{"formula": "a-InGaZnO4", "case": "Ga atom (neighbours O at 1.79, 1.83, 1.85 and 1.89 Å; nearest metal Ga at 2.90 Å; 4.58 Å from the defect) at an O vacancy holding one H (charge 0; as H on metal; the missing O was bonded to 1 Ga and 2 Zn; nearest metals Zn at 1.8 Å, Ga at 1.9 Å, Zn at 2.0 Å, Zn at 2.7 Å and Zn at 3.3 Å)", "xc": "HSE06 on r2SCAN geometries", "remark": "a learned potential made the glass; it may ionize in a larger cell; this form is never the stable one in HSE06", "spin-up minus spin-down s-electron count in the atomic PAW sphere [electrons]": 0.006, "np↑ − np↓ within the atomic PAW sphere [electrons]": 0.005, "d-orbital spin population in the atom's PAW sphere [electrons]": 0.001}
{"formula": "amorphous multicomponent oxide with In, Ga and Zn cations in a mole ratio of 1:4:1", "case": "O atom (neighbours Ga at 1.83 Å (which has 4 O), Zn at 1.98 Å (5 O), In at 2.12 Å (5 O); 3.23 Å from the defect) at an O vacancy holding one H (charge 0; as H on metal; the missing O was bonded to 1 In, 1 Ga and 1 Zn; nearest metals In at 1.9 Å, Ga at 1.9 Å, Zn at 2.3 Å, Ga at 3.5 Å and Ga at 3.7 Å)", "xc": "r2SCAN meta-GGA", "remark": "a learned potential made the glass; it may ionize in a larger cell; this form is never the stable one in HSE06", "spin-up minus spin-down s-electron count in the atomic PAW sphere [electrons]": 0.007, "np↑ − np↓ within the atomic PAW sphere [electrons]": 0.031}
{"formula": "amorphous multicomponent oxide with In, Ga and Zn cations in a mole ratio of 1:1:2", "case": "In atom (neighbours O at 2.12, 2.12, 2.31 and 2.32 Å; nearest metal Zn at 3.01 Å; 1.96 Å from the defect) with the most spin in its sphere at an O vacancy holding one H (charge 0; as H on metal; the missing O was bonded to 2 In and 2 Zn; nearest metals In at 2.0 Å, Zn at 2.1 Å, In at 2.2 Å, Zn at 2.2 Å and Zn at 3.5 Å)", "xc": "r2SCAN meta-GGA", "remark": "a learned potential made the glass; this form is never the stable one in HSE06", "spin-up minus spin-down s-electron count in the atomic PAW sphere [electrons]": 0.181, "np↑ − np↓ within the atomic PAW sphere [electrons]": 0.096, "d-orbital spin population in the atom's PAW sphere [electrons]": -0.002}
{"formula": "a-InGaO (In:Ga = 1:2)", "case": "O atom (neighbours Ga at 1.91 Å (which has 4 O), Ga at 1.92 Å (3 O), In at 2.24 Å (6 O); H at 2.28 Å; 1.93 Å from the defect) at an O vacancy with one H 3.7 Å away (charge 0; as H on metal; the missing O was bonded to 3 Ga; the metals nearest to the vacant site are Ga at 1.7 Å, In at 2.2 Å, In at 2.3 Å, In at 3.0 Å and Ga at 3.4 Å)", "xc": "r2SCAN meta-GGA", "remark": "a learned potential made the glass; this form is never the stable one in HSE06", "spin-up minus spin-down s-electron count in the atomic PAW sphere [electrons]": 0.008, "np↑ − np↓ within the atomic PAW sphere [electrons]": 0.060}
{"formula": "amorphous multicomponent oxide with In, Ga and Zn cations in a mole ratio of 2:1:3", "case": "In atom (neighbours O at 2.20, 2.20, 2.24, 2.28 and 2.37 Å; nearest metal Zn at 2.99 Å; 2.13 Å from the defect) with the most spin in its sphere at an O vacancy with one H 2.9 Å away (charge 0; as H on metal; the missing O was bonded to 3 In; the metals nearest to the vacant site are In at 2.1 Å, In at 2.5 Å, In at 2.6 Å, Ga at 2.7 Å and Ga at 3.1 Å)", "xc": "HSE06 on r2SCAN geometries", "remark": "a learned potential made the glass; the structure isn't a minimum in HSE06; it may ionize in a larger cell; this form is never the stable one in HSE06", "spin-up minus spin-down s-electron count in the atomic PAW sphere [electrons]": 0.176, "np↑ − np↓ within the atomic PAW sphere [electrons]": 0.068, "d-orbital spin population in the atom's PAW sphere [electrons]": 0.004}